Computed values

PET-MAD-S 1.6 (machine-learned potential) run on HfNb₂TaSi₄ (Pmm2, #25) finished: mean atomic volume = 16.4 Å³ per atom
DFT-PBEsol run on ZrTiCo2Bi2 (P-4m2), on the lattice of ZrTiCo2Sb2 finished: minimum optical phonon frequency ω_min at the Γ point (imaginary modes negative) = 80.72 cm^-1
DFT-PBE run on ordered GeS₀.₅Te₀.₅ (R-3m, #166) finished: mean atomic volume = 24.0 Å³ per atom
WC run on PbSi₄C₅ (I-4m2, #119) finished: calculated lowest direct bandgap = 0.805 eV
DFT (LDA) run on ZrNb₂MoN₄ (P-3m1, #164), biaxial ε∥ = +1%, (11-20) plane finished: DOS within ~0.2 eV of EF = 0.366 states/eV per atom
DFT-PBE run on LiMn₂S₄ (Fd-3m, #227), -2.25% strain along [110], no Poisson relaxation (remark: doubtful) finished: DOS within ~0.4 eV of EF = 0.467 states/eV per atom, spin polarization around the Fermi energy = -71.77 %
mBJ run on LuCuBiI (P3m1, #156) (remark: doubtful: the gap is so narrow that the bands may be inverted) finished: me* = 0.16 m_e
DFT-PBE run on ordered Sn₀.₂₅Ge₀.₅Si₀.₂₅O₂ (P2, #3) (remark: doubtful) finished: hole effective mass mh* harmonically averaged over directions = 2.084 m_e